DFT results

Formula; Symmetry; Case; Functional; net magnetic moment of the simulation cell (spin only) [μB]; max. atomic spin moment m_s [μB]
BiRhBaO6; P312, #149; neutral vacant O site, 27-atom supercell; r2SCAN+rVV10; 4; 0.855
chalcopyrite ZnSnP2; I-42d; Co substituting for Sn, 1 in 8; GGA-PBEsol; 0.996; 0.646
kyanite (Al2SiO5); P-1, #2; Ru on the Al site (site 1 of 4), 1 out of 8; GGA-PBEsol; 1; 0.658
HZn2BO4; P21; Si substituting for B, 12.5% Si; r²SCAN; 1; 0.114